First-principles data

Crystal	System	Method	Remark	Result
bare α-Al2O3(0001)	N atom (bonded to 2 C and Zr, and to Al of the surface; one of 3 alike) of intact adsorbed Zr(NEtMe)4, coverage 0.73 per nm²	PBEsol ΔSCF on r²SCAN+rVV10 geometries	its lab check passed, but had no case like this	core-level N 1s binding energy (from the vacuum level of the adsorbate-free surface, calibrated to one measured line) 403.63 eV
β-Si3N4(0001) with 6.0 NH2 and 6.0 NH per nm²	N atom (in Cl2H2NSi; bonded to 2 H and Si; donating an H bond to N) of the adsorbed product of the step N-SiCl3* + NH3 → N-SiCl2(NH2)* + HCl (earlier: SiCl4 binds at N-H and loses Cl as HCl), coverage 0.67 per nm²	r²SCAN ΔSCF on r²SCAN+rVV10 geometries	its lab check passed, but had no case like this; the product may have lower forms	core-level N 1s binding energy (from the vacuum level of the adsorbate-free surface, calibrated to one measured line) 402.63 eV; core-level N 1s binding-energy shift (relative to the substrate's own line) 2.21 eV; initial-state part of the N 1s shift (relative to the substrate's own line) 1.08 eV; final-state (screening) part of the N 1s shift (relative to the substrate's own line) 1.13 eV
amorphous SiO2 with 4.1 Si-CH3 per nm²	N atom (in a molecule with no bond to the surface; bonded to 2 H and C; donating an H bond to O) of intact adsorbed (3-aminopropyl)triethoxysilane, coverage 0.69 per nm²	r²SCAN ΔSCF on r²SCAN+rVV10 geometries	its lab check passed, but had no case like this; one small patch, and a learned potential made the glass	core-level N 1s binding energy (from the vacuum level of the adsorbate-free surface, calibrated to one measured line) 403.35 eV
bare RuAl(110)	N atom (in C6H18N3Sn; bonded to 2 C and Sn; one of 2 alike) of reacted Sn(NMe2)4 (split into C6H18N3Sn (on Al and Ru) and C2H6N (on Al and Ru)), coverage 1.00 per nm²	PBEsol ΔSCF on r²SCAN+rVV10 geometries	its lab check passed, but had no case like this; other products may be lower	core-level N 1s binding energy (from the Fermi level, calibrated to one measured line) 397.79 eV
Ru(0001)-(2×2) with 0.25 ML of O in hcp sites	N atom (bonded to N, and to Ru of the surface) of intact adsorbed N2, coverage 0.99 per nm²	r²SCAN ΔSCF on r²SCAN+rVV10 geometries	-	core-level N 1s binding energy (from the Fermi level, calibrated to one measured line) 400.29 eV
clean AlN(10-10) surface	surface N atom (bonded to 3 Al, and to C of the adsorbate; level with the adsorbate-free surface's top heavy atom) beside intact adsorbed C2H4, coverage 1.08 per nm²	r²SCAN ΔSCF on r²SCAN+rVV10 geometries	its lab check passed, but had no case like this	core-level N 1s binding energy (from the vacuum level of the adsorbate-free surface, calibrated to one measured line) 401.55 eV; core-level N 1s binding-energy shift (relative to the substrate's own line) 0.44 eV; initial-state part of the N 1s shift (relative to the substrate's own line) 0.03 eV; final-state (screening) part of the N 1s shift (relative to the substrate's own line) 0.41 eV
(-111)-oriented monoclinic HfO2 after surface hydroxylation (2.3 × 10¹⁴ terminal and 2.3 × 10¹⁴ bridging OH groups/cm²)	N atom (in C6H18HfN3O3; bonded to 2 C and Hf, and to Hf of the surface; one of 2 alike) of the adsorbed product of the step O-Hf(NMe2)3* + O3 → O-Hf(NMe2)2(NMeCH2-OOOH)* (earlier: Hf(NMe2)4 binds at O-H and loses NMe2 as HNMe2), coverage 0.76 per nm²	HSE06 ΔSCF on r²SCAN+rVV10 geometries	its lab check passed, but had no case like this; the product may have lower forms	core-level N 1s binding energy (from the vacuum level of the adsorbate-free surface, calibrated to one measured line) 403.18 eV
stack of HfO2 (monoclinic, (010) orientation) between TiN(001) electrodes with its oxygen content raised by 7.5 atoms/nm²	N atom (bonded to 6 Ti at 2.07 to 2.25 Å; 4.4 Å into the electrode from the electrode's outer plane) in a stack	PBEsol ΔSCF on r²SCAN geometries	atoms' shifts narrowly missed their lab check; one small model of the interface	core-level N 1s binding energy (from the Fermi level, calibrated to one measured line) 397.28 eV; core-level N 1s binding-energy shift (relative to the mean line inside the electrode) -0.01 eV; initial-state part of the N 1s shift (relative to the mean line inside the electrode) -0.01 eV; final-state (screening) part of the N 1s shift (relative to the mean line inside the electrode) 0.00 eV
clean TiN(100) surface	N atom (bonded to 2 C and Hf, and to Ti of the surface; N-C 1.46 Å, N-Hf 2.10 Å, N-surface Ti 2.39 Å) of intact adsorbed Hf(NMe2)4, coverage 0.86 per nm²	PBEsol ΔSCF on r²SCAN+rVV10 geometries	its lab check passed, but had no case like this; the hole is probably overscreened in this small cell	core-level N 1s binding energy (from the Fermi level, calibrated to one measured line) 399.57 eV; core-level N 1s binding-energy shift (relative to the substrate's own line) 2.13 eV
bare Rh(111)	N atom (bonded to 2 C and Sn; one of 2 alike) of intact adsorbed Sn(NMe2)4, coverage 1.01 per nm²	RPBE ΔSCF on r²SCAN+rVV10 geometries	its lab check passed, but had no case like this; partly dissociated, with a bond stretched by over 18%; at best metastable, as a reacted form is lower	core-level N 1s binding energy (from the Fermi level, calibrated to one measured line) 397.19 eV